Simulation summary

Q: What does r²SCAN+D3(BJ) give for an InMg6Ba2(100) slab [C2/m] (10.6 Å film) (remark: doubtful)?
A: The electronic density of states near the Fermi level (within about 0.2 eV) is 0.691 states/eV per atom.

Task: estimate the DFT-r2SCAN result for the point defect I_{Te} (site 3 of 3) in GaAu2Te3 [Cc] (1 in 18).
Answer: lattice parameter a 7.646 Å, b 13.34 Å, length of lattice vector c 7.575 Å, mean distance between the dopant and its 4 nearest neighbours 3.079 Å and change in average atomic volume 1.319 %

Q: What does BEEF-vdW give for Au substituting for Ru in NbRuNiAl [F-43m] (1 in 8)?
A: The electronic density of states near the Fermi level (within about 0.4 eV) is 0.890 states/eV per atom.

Q: What does r²SCAN0 give for chalcopyrite GaCuSe2?
A: The computed largest eigenvalue gap in the neighborhood of the Fermi level is 2.266 eV and the computed ε(lowest unoccupied) − ε(highest occupied) is 2.266 eV.
Experimentally, it has a band gap of 1.7 eV (chalcopyrite, 298 K).

Q: What does DFT-HSE06 give for the point defect Cu_{Pt} (site 3 of 4) in In2Pt9Mo [P4/mmm] (1 in 18)?
A: The electronic density of states near the Fermi level (within about 0.4 eV) is 0.395 states/eV per atom.

Q: What does MACE-MPA-0 (machine-learned potential) give for the point defect Pd_{Sn} in chalcopyrite SnZnAs2 (1 in 8)?
A: The ΔE_sub is 0.91 eV.

Q: What does HSE03+SOC give for the (100) surface of W2CoPt [I4/mmm] (5.6 Å film)?
A: The computed energy gap is 0.00 eV.

Task: estimate the SOGGA result for a Zr3Hf2ScN6(010) slab [C2/m] (14.4 Å film).
Answer: computed energy gap 0.00 eV